Computed values

Task: estimate the r2SCAN+rVV10 result for LiCaSb (Pnma).
Answer: net spin moment 0.00 μB per atom

Q: What does DFT-HSE06 give for Ba2SiO4 (Imm2)?
A: The net spin moment is 0.00 μB per atom.

Q: What does r2SCAN+rVV10 give for Zn₂Be₅Mn₃S₁₀ (P3m1, no. 156)?
A: The net spin moment is 0.00 μB per atom.

Task: estimate the DFT-r2SCAN result for Th₂RhSi₃ (Fmmm, no. 69).
Answer: net spin moment 0.00 μB per atom

Q: What does DFT-r2SCAN give for LiBC₂ (C2, no. 5)?
A: The net spin moment is 0.00 μB per atom.

Q: What does optB86b-vdW give for TlLaF6 (P4/mmm)?
A: The net spin moment is 0.00 μB per atom.

Task: estimate the DFT-r2SCAN result for CaHfF₆ (Fm3̄m, no. 225).
Answer: net spin moment 0.00 μB per atom

Task: estimate the DFT-r2SCAN result for Tb₂Ir₂Zn (Immm, no. 71) (remark: 4f moments left out).
Answer: net spin moment 0.00 μB per atom

Q: What does r2SCAN+rVV10 give for alpha-RbN3 (I4/mcm)?
A: The net spin moment is 0.00 μB per atom.

Q: What does r2SCAN+rVV10 give for BeNi₃S₄ (P4̄m2, no. 115)?
A: The net spin moment is 0.00 μB per atom.

Q: What does DFT-r2SCAN give for Ca₂Ir₃Be (R3̄m, no. 166)?
A: The net spin moment is 0.09 μB per atom.

Task: estimate the DFT-r2SCAN result for LuMn₄GeP (Pmn2₁, no. 31).
Answer: net spin moment 0.00 μB per atom

Q: What does DFT-r2SCAN give for K₃CuMn₂Te₄ (Cm, no. 8)?
A: The net spin moment is 0.00 μB per atom.

Task: estimate the DFT-r2SCAN result for Cs3AgO (P63/mmc).
Answer: net spin moment 0.00 μB per atom

Q: What does DFT-PBE give for ZrWO₅ (Cmcm, no. 63)?
A: The net spin moment is 0.00 μB per atom.

Q: What does DFT-PBE give for chalcopyrite silver aluminum disulfide (I4̄2d, no. 122)?
A: The net spin moment is 0.00 μB per atom.